amorphous mixed oxide of indium, gallium and zinc in the atomic proportions 2:1:2, O atom (of a hydroxyl; neighbours Ga at 2.00 Å (which has 5 O), In at 2.13 Å (5 O), In at 2.47 Å (5 O); H at 1.000 Å; 1.0 Å from the defect) at interstitial H (charge +1; as a hydroxyl; nearest metals Zn at 2.5 Å, Ga at 2.5 Å, Zn at 2.5 Å, In at 2.7 Å and In at 2.7 Å); r2SCAN with a full core hole (remark: such values missed their lab check; a learned potential made the glass; includes a lasting rearrangement of the glass); O K-edge absorption onset shift relative to the same atom without the defect 1.56 eV; shift in the center of gravity of the O K-edge absorption relative to the same atom without the defect 1.14 eV
amorphous Ga-Zn oxide (Ga:Zn = 2:1), O atom (of a hydroxyl; neighbours Ga at 1.89 Å (which has 4 O), Zn at 2.15 Å (4 O), Zn at 2.15 Å (5 O); H at 0.977 Å; 0.98 Å from the defect) at interstitial H (charge +1; as a hydroxyl; nearest metals Ga at 2.3 Å, Zn at 2.6 Å, Zn at 2.6 Å, Ga at 3.1 Å and Zn at 3.1 Å); r2SCAN with half a core hole (remark: such values missed their lab check; a learned potential made the glass); O K-edge absorption onset shift relative to the same atom without the defect 2.19 eV; shift in the center of gravity of the O K-edge absorption relative to the same atom without the defect 1.07 eV
a-Ga2O3, O atom (neighbours Ga at 1.82 Å (which has 4 O), Ga at 1.94 Å (5 O), Ga at 1.98 Å (6 O); 2.28 Å from the defect) at an O vacancy (charge +2; the missing O was bonded to 3 Ga; nearest metals Ga at 2.1 Å, Ga at 2.1 Å, Ga at 2.2 Å, Ga at 3.1 Å and Ga at 3.1 Å); LAK with a full core hole on r2SCAN geometries (remark: such values missed their lab check; a learned potential made the glass); O K-edge absorption onset shift relative to the same atom without the defect -0.19 eV; shift in the center of gravity of the O K-edge absorption relative to the same atom without the defect -0.26 eV
amorphous In-Zn oxide (In:Zn = 2:1), O atom (neighbours Zn at 1.97 Å (which has 4 O), In at 2.11 Å (4 O), In at 2.17 Å (6 O); 2.33 Å from the defect) at an O vacancy (charge +2; the missing O was bonded to 3 In and 1 Zn; nearest metals In at 2.1 Å, In at 2.2 Å, Zn at 2.3 Å, In at 2.7 Å and Zn at 3.2 Å); r2SCAN with a full core hole (remark: such values missed their lab check; a learned potential made the glass; includes a lasting rearrangement of the glass); O K-edge absorption onset shift relative to the same atom without the defect -0.28 eV; shift in the center of gravity of the O K-edge absorption relative to the same atom without the defect -0.75 eV
amorphous mixed oxide of indium, gallium and zinc in the atomic proportions 1:3:6, O atom (of those within 4 Å) whose 1s level changes most at an O vacancy (charge 0); r2SCAN with half a core hole (remark: such values missed their lab check; a learned potential made the glass; some sites may ionize in a larger cell; some sites include a lasting rearrangement of the glass); O K-edge onset shift relative to the same atom without the defect, averaged over the 9 sites bonded to 1 Ga and 3 Zn -0.43 eV; mean change in the O K-edge absorption threshold of each atom on introducing the defect, over the 5 O atoms bonded to 1 In, 1 Ga and 2 Zn -0.30 eV; O K-edge onset shift relative to the same atom without the defect, averaged over the 3 sites bonded to 1 In and 3 Zn -0.46 eV; average shift in the center of gravity of the O K-edge absorption spectrum relative to the same atom without the defect (33 sites) -0.13 eV; shift in the centre of gravity of the O K-edge absorption with respect to the same atom in the absence of the defect, minimum across 33 sites -0.53 eV; shift in the centre of gravity of the O K-edge absorption with respect to the same atom in the absence of the defect, maximum across 33 sites 0.15 eV
amorphous In-Zn oxide (In:Zn = 5:1), O atom (neighbours In at 2.14 Å (which has 6 O), In at 2.21 Å (5 O), In at 2.27 Å (5 O), In at 2.36 Å (5 O); 1.92 Å from the defect) at an O vacancy (charge +2; the missing O was bonded to 2 In and 1 Zn; nearest metals In at 1.9 Å, Zn at 2.0 Å, In at 2.2 Å, In at 3.0 Å and In at 3.2 Å); LAK with a full core hole on r2SCAN geometries (remark: such values missed their lab check; a learned potential made the glass; the structure isn't a minimum in HSE06); O K-edge absorption onset shift relative to the same atom without the defect 0.13 eV; shift in the center of gravity of the O K-edge absorption relative to the same atom without the defect -0.59 eV
amorphous mixed oxide of indium, gallium and zinc in the atomic proportions 1:3:2, O atom (neighbours Ga at 1.88 Å (which has 4 O), Zn at 1.99 Å (4 O), Zn at 2.08 Å (5 O), Zn at 2.20 Å (4 O); 2.79 Å from the defect) at an O vacancy (charge 0; the missing O was bonded to 2 In and 2 Zn; nearest metals Zn at 1.4 Å, In at 1.8 Å, Zn at 2.3 Å, In at 3.1 Å and Zn at 3.2 Å); LAK with a full core hole on r2SCAN geometries (remark: such values missed their lab check; a learned potential made the glass); O K-edge absorption onset shift relative to the same atom without the defect 0.19 eV; shift in the center of gravity of the O K-edge absorption relative to the same atom without the defect 0.08 eV
amorphous ternary oxide containing indium and gallium in a mole ratio of 1 to 5, O atom (neighbours Ga at 1.89 Å (which has 4 O), Ga at 1.90 Å (4 O), Ga at 2.02 Å (4 O); 1.98 Å from the defect) at an O vacancy (charge 0; the missing O was bonded to 3 Ga; nearest metals Ga at 1.5 Å, Ga at 1.7 Å, Ga at 1.9 Å, Ga at 3.6 Å and Ga at 3.6 Å); r2SCAN with half a core hole (remark: such values missed their lab check; a learned potential made the glass); O K-edge absorption onset shift relative to the same atom without the defect -0.19 eV; shift in the center of gravity of the O K-edge absorption relative to the same atom without the defect 0.18 eV
amorphous mixed oxide of indium, gallium and zinc in the atomic proportions 2:1:3, O atom (neighbours Zn at 1.85 Å (which has 3 O), Zn at 1.93 Å (4 O), In at 2.07 Å (5 O); 3.37 Å from the defect) at an O vacancy (charge +2; the missing O was bonded to 1 Ga and 3 Zn; nearest metals Zn at 2.3 Å, Zn at 2.4 Å, Zn at 2.6 Å, Ga at 3.0 Å and Zn at 3.4 Å); r2SCAN with a full core hole (remark: such values missed their lab check; a learned potential made the glass); O K-edge absorption onset shift relative to the same atom without the defect 0.18 eV; shift in the center of gravity of the O K-edge absorption relative to the same atom without the defect 0.06 eV
amorphous ternary oxide containing indium and gallium in a mole ratio of 2 to 1, O atom (neighbours Ga at 1.92 Å (which has 3 O), In at 2.19 Å (6 O), In at 2.21 Å (5 O), In at 2.42 Å (6 O); 2.7 Å from the defect) at an O vacancy (charge 0; the missing O was bonded to 2 In and 2 Ga; nearest metals Ga at 1.6 Å, Ga at 1.7 Å, In at 2.6 Å, In at 2.8 Å and Ga at 3.4 Å); LAK with a full core hole on r2SCAN geometries (remark: such values missed their lab check; a learned potential made the glass; includes a lasting rearrangement of the glass); O K-edge absorption onset shift relative to the same atom without the defect -0.55 eV; shift in the center of gravity of the O K-edge absorption relative to the same atom without the defect 0.19 eV
amorphous mixed oxide of indium, gallium and zinc in the atomic proportions 2:3:1, O atom (neighbours Ga at 1.85 Å (which has 4 O), Zn at 2.02 Å (4 O), Ga at 2.15 Å (6 O), In at 2.17 Å (5 O); 3.77 Å from the defect) at an O vacancy (charge +2; the missing O was bonded to 1 In, 2 Ga and 1 Zn; nearest metals In at 2.0 Å, Ga at 2.0 Å, Zn at 2.2 Å, Ga at 2.4 Å and Ga at 3.4 Å); r2SCAN with half a core hole (remark: such values missed their lab check; a learned potential made the glass; includes a lasting rearrangement of the glass); O K-edge absorption onset shift relative to the same atom without the defect 0.94 eV; shift in the center of gravity of the O K-edge absorption relative to the same atom without the defect -0.16 eV
melt-quenched amorphous InGaZnO4 (quench rate 270 K/ps), O atom (neighbours Ga at 1.99 Å (which has 5 O), In at 2.06 Å (4 O), In at 2.07 Å (5 O); 3.16 Å from the defect) at an O vacancy (charge 0; the missing O was bonded to 2 In, 1 Ga and 1 Zn; nearest metals Zn at 1.8 Å, In at 1.9 Å, In at 2.7 Å, Ga at 3.3 Å and Ga at 3.5 Å); r2SCAN with a full core hole (remark: such values missed their lab check; a learned potential made the glass; includes a lasting rearrangement of the glass); O K-edge absorption onset shift relative to the same atom without the defect -0.55 eV; shift in the center of gravity of the O K-edge absorption relative to the same atom without the defect 0.14 eV